the reaction Ru(C6H6)(tmm)* → Ru(CH2C(CH)CH2)(C6H6)* + H* on Ru(0001) precovered with 12.6 O per nm² (1.59 nm² cell, tmm: trimethylenemethane) was studied in harmonic transition-state theory on r2SCAN+rVV10//rev-vdW-DF2 (remark: the same calculation in rev-vdW-DF2 missed its lab check on clean surfaces' barriers; includes a transfer of charge that depends on the cell, and is probably overstated; the barrier may be too low, as DFT didn't follow the whole path), where its log10 of the rate constant of the forward reaction in s⁻¹ at 200 °C equals 5.1, its log10 of the rate constant of the forward reaction in s⁻¹ at 300 °C equals 6.3 and its log10 of the rate constant of the forward reaction in s⁻¹ at 400 °C equals 7.2.